Relaxed structures from a DFT study of cyclo[C(CH2O)CHCHCHCH] adsorbed on Rh(100)

They can include metastable forms and reference structures, such as a clean host or a free molecule. Learned potentials proposed many of the starting structures, and made any amorphous part.

A slab (C6H6ORh80), relaxed in rev-vdW-DF2 with the first 48 atoms held:
93
Lattice="10.7803 0 0 0 10.7803 0 0 0 25" pbc="T T F"
Rh 0 0 6
Rh 2.695 0 6
Rh 5.39 0 6
Rh 8.085 0 6
Rh 0 2.695 6
Rh 2.695 2.695 6
Rh 5.39 2.695 6
Rh 8.085 2.695 6
Rh 0 5.39 6
Rh 2.695 5.39 6
Rh 5.39 5.39 6
Rh 8.085 5.39 6
Rh 0 8.085 6
Rh 2.695 8.085 6
Rh 5.39 8.085 6
Rh 8.085 8.085 6
Rh 1.347 1.347 7.906
Rh 4.043 1.347 7.906
Rh 6.738 1.347 7.906
Rh 9.433 1.347 7.906
Rh 1.347 4.043 7.906
Rh 4.043 4.043 7.906
Rh 6.738 4.043 7.906
Rh 9.433 4.043 7.906
Rh 1.347 6.738 7.906
Rh 4.043 6.738 7.906
Rh 6.738 6.738 7.906
Rh 9.433 6.738 7.906
Rh 1.347 9.433 7.906
Rh 4.043 9.433 7.906
Rh 6.738 9.433 7.906
Rh 9.433 9.433 7.906
Rh 0 0 9.811
Rh 2.695 0 9.811
Rh 5.39 0 9.811
Rh 8.085 0 9.811
Rh 0 2.695 9.811
Rh 2.695 2.695 9.811
Rh 5.39 2.695 9.811
Rh 8.085 2.695 9.811
Rh 0 5.39 9.811
Rh 2.695 5.39 9.811
Rh 5.39 5.39 9.811
Rh 8.085 5.39 9.811
Rh 0 8.085 9.811
Rh 2.695 8.085 9.811
Rh 5.39 8.085 9.811
Rh 8.085 8.085 9.811
Rh 1.342 1.342 11.727
Rh 4.043 1.348 11.738
Rh 6.743 1.342 11.727
Rh 9.433 1.345 11.723
Rh 1.348 4.043 11.733
Rh 4.043 4.041 11.723
Rh 6.737 4.043 11.734
Rh 9.433 4.04 11.727
Rh 1.36 6.746 11.74
Rh 6.725 6.745 11.74
Rh 9.433 6.737 11.726
Rh 1.36 9.419 11.746
Rh 4.043 9.434 11.74
Rh 6.726 9.419 11.745
Rh 9.433 9.43 11.725
Rh 4.043 6.731 11.75
Rh 2.684 0.005 13.545
Rh 5.402 0.005 13.544
Rh 8.097 2.686 13.55
Rh 10.769 2.686 13.55
Rh 8.103 5.388 13.545
Rh 10.762 5.388 13.545
Rh 8.09 0.001 13.554
Rh 10.776 0.001 13.554
Rh 2.703 2.701 13.604
Rh 5.382 2.701 13.604
Rh 2.661 5.373 13.61
Rh 5.425 5.374 13.612
Rh 2.636 8.093 13.636
Rh 5.449 8.093 13.634
Rh 8.098 8.085 13.556
Rh 10.768 8.085 13.556
O 4.045 7.993 15.155
C 3.301 3.258 15.585
C 4.782 3.253 15.585
C 2.869 4.666 15.62
C 5.224 4.657 15.621
C 4.05 5.52 15.617
H 1.936 4.967 16.105
H 6.16 4.952 16.104
C 4.053 6.945 16.131
H 2.753 2.496 16.152
H 5.324 2.486 16.152
H 3.161 7.099 16.765
H 4.955 7.099 16.752

A slab (C6H6ORh80), relaxed in rev-vdW-DF2 with the first 48 atoms held:
93
Lattice="10.7803 0 0 0 10.7803 0 0 0 25" pbc="T T F"
Rh 0 0 6
Rh 2.695 0 6
Rh 5.39 0 6
Rh 8.085 0 6
Rh 0 2.695 6
Rh 2.695 2.695 6
Rh 5.39 2.695 6
Rh 8.085 2.695 6
Rh 0 5.39 6
Rh 2.695 5.39 6
Rh 5.39 5.39 6
Rh 8.085 5.39 6
Rh 0 8.085 6
Rh 2.695 8.085 6
Rh 5.39 8.085 6
Rh 8.085 8.085 6
Rh 1.347 1.347 7.906
Rh 4.043 1.347 7.906
Rh 6.738 1.347 7.906
Rh 9.433 1.347 7.906
Rh 1.347 4.043 7.906
Rh 4.043 4.043 7.906
Rh 6.738 4.043 7.906
Rh 9.433 4.043 7.906
Rh 1.347 6.738 7.906
Rh 4.043 6.738 7.906
Rh 6.738 6.738 7.906
Rh 9.433 6.738 7.906
Rh 1.347 9.433 7.906
Rh 4.043 9.433 7.906
Rh 6.738 9.433 7.906
Rh 9.433 9.433 7.906
Rh 0 0 9.811
Rh 2.695 0 9.811
Rh 5.39 0 9.811
Rh 8.085 0 9.811
Rh 0 2.695 9.811
Rh 2.695 2.695 9.811
Rh 5.39 2.695 9.811
Rh 8.085 2.695 9.811
Rh 0 5.39 9.811
Rh 2.695 5.39 9.811
Rh 5.39 5.39 9.811
Rh 8.085 5.39 9.811
Rh 0 8.085 9.811
Rh 2.695 8.085 9.811
Rh 5.39 8.085 9.811
Rh 8.085 8.085 9.811
Rh 1.344 1.347 11.729
Rh 9.426 1.346 11.734
Rh 6.729 1.356 11.749
Rh 1.345 4.045 11.719
Rh 9.431 4.044 11.742
Rh 1.343 6.739 11.735
Rh 4.037 6.736 11.73
Rh 6.737 6.733 11.725
Rh 9.434 6.74 11.733
Rh 1.343 9.431 11.725
Rh 4.043 9.435 11.724
Rh 6.739 9.437 11.722
Rh 9.432 9.432 11.725
Rh 4.059 1.36 11.752
Rh 4.045 4.048 11.751
Rh 6.726 4.031 11.752
Rh 2.697 8.101 13.545
Rh 5.391 8.092 13.547
Rh 2.692 10.764 13.54
Rh 0.011 2.707 13.608
Rh 2.666 2.666 13.587
Rh 8.089 2.69 13.558
Rh 0.015 5.382 13.616
Rh 2.69 5.415 13.605
Rh 5.415 5.438 13.566
Rh 8.084 5.398 13.55
Rh 8.083 8.084 13.553
Rh 10.773 8.098 13.554
Rh 5.394 10.761 13.556
Rh 8.091 10.773 13.554
Rh 10.773 10.769 13.551
Rh 5.399 2.696 13.668
C 2 2.868 15.612
O 5.015 2.872 15.594
C 0.598 3.321 15.588
C 2.865 4.037 15.617
C 0.613 4.801 15.597
C 2.026 5.223 15.637
H 4.824 4.95 15.729
C 4.319 3.987 16.05
H 2.302 1.923 16.073
H 2.336 6.16 16.11
H 10.61 2.78 16.154
H 10.634 5.353 16.165
H 4.361 3.981 17.162

A slab (C6H6ORh80), relaxed in rev-vdW-DF2 with the first 48 atoms held:
93
Lattice="10.7803 0 0 0 10.7803 0 0 0 25" pbc="T T F"
Rh 0 0 6
Rh 2.695 0 6
Rh 5.39 0 6
Rh 8.085 0 6
Rh 0 2.695 6
Rh 2.695 2.695 6
Rh 5.39 2.695 6
Rh 8.085 2.695 6
Rh 0 5.39 6
Rh 2.695 5.39 6
Rh 5.39 5.39 6
Rh 8.085 5.39 6
Rh 0 8.085 6
Rh 2.695 8.085 6
Rh 5.39 8.085 6
Rh 8.085 8.085 6
Rh 1.347 1.347 7.906
Rh 4.043 1.347 7.906
Rh 6.738 1.347 7.906
Rh 9.433 1.347 7.906
Rh 1.347 4.043 7.906
Rh 4.043 4.043 7.906
Rh 6.738 4.043 7.906
Rh 9.433 4.043 7.906
Rh 1.347 6.738 7.906
Rh 4.043 6.738 7.906
Rh 6.738 6.738 7.906
Rh 9.433 6.738 7.906
Rh 1.347 9.433 7.906
Rh 4.043 9.433 7.906
Rh 6.738 9.433 7.906
Rh 9.433 9.433 7.906
Rh 0 0 9.811
Rh 2.695 0 9.811
Rh 5.39 0 9.811
Rh 8.085 0 9.811
Rh 0 2.695 9.811
Rh 2.695 2.695 9.811
Rh 5.39 2.695 9.811
Rh 8.085 2.695 9.811
Rh 0 5.39 9.811
Rh 2.695 5.39 9.811
Rh 5.39 5.39 9.811
Rh 8.085 5.39 9.811
Rh 0 8.085 9.811
Rh 2.695 8.085 9.811
Rh 5.39 8.085 9.811
Rh 8.085 8.085 9.811
Rh 1.347 1.346 11.728
Rh 4.029 1.331 11.742
Rh 6.736 1.346 11.718
Rh 9.435 1.35 11.719
Rh 4.043 4.046 11.742
Rh 6.741 4.035 11.724
Rh 9.437 4.04 11.723
Rh 1.361 4.055 11.744
Rh 1.351 6.737 11.743
Rh 6.73 6.729 11.727
Rh 9.434 6.734 11.719
Rh 1.347 9.427 11.749
Rh 4.048 9.43 11.739
Rh 6.737 9.428 11.727
Rh 9.43 9.435 11.719
Rh 4.015 6.756 11.763
Rh 5.411 0.012 13.549
Rh 10.745 0.019 13.545
Rh 2.695 2.683 13.548
Rh 5.404 2.675 13.547
Rh 8.087 2.691 13.55
Rh 8.1 5.384 13.541
Rh 8.089 8.086 13.542
Rh 10.726 8.075 13.541
Rh 8.078 10.779 13.548
Rh 2.717 0.077 13.624
Rh 10.777 2.703 13.553
Rh 5.414 5.377 13.588
Rh 10.763 5.383 13.552
Rh 5.415 8.066 13.61
Rh 2.688 5.354 13.667
Rh 2.671 8.071 13.686
O 2.189 9.543 15.138
C 5.093 5.881 15.618
C 5.042 7.357 15.608
C 3.63 7.744 15.644
C 3.711 5.391 15.667
C 2.822 6.524 15.679
H 3.454 4.412 16.074
H 5.899 5.351 16.136
H 1.804 6.503 16.07
H 5.795 7.945 16.146
C 3.126 9.079 16.135
H 3.961 9.792 16.244
H 2.587 8.999 17.097
